An inhibitor layer of (dimethylamino)dimethyl(octyl)silane (bound by SiMe2(nOct)(NMe2) → SiC11H26N* + CH3*) on bare W(110) slab (surface cell area 1.48 nm², 0.7 molecules nm⁻²) was studied in r2SCAN+rVV10 (remark: this form may be reached only by further steps), where its mean length of the Si-W bonds to the surface equals 2.71 Å, its mean length of the N-W bonds to the surface equals 2.27 Å, its mean Bader charge of a molecule's largest adsorbed fragment equals -0.46 e and its change in the cell's dipole moment from the uninhibited surface (positive if its positive end points outward) equals 1.14 e Å.